- FeTiF$_{6}$ (#5): HSE06 electronic dielectric constant 2.62, index of refraction (n) 1.62, double refraction 0.036, sub-bandgap reflectance 0.056, electronic polarisability 8.52 Å³ per formula unit
- Li2TaNbO6 (P4mm), holes: r2SCAN + SOC max. power factor/τ (T = 300 K) 29 ×10¹⁰ W/(m K² s), max. power factor/τ (T = 600 K) 56 ×10¹⁰ W/(m K² s), max. power factor/τ (T = 900 K) 75 ×10¹⁰ W/(m K² s)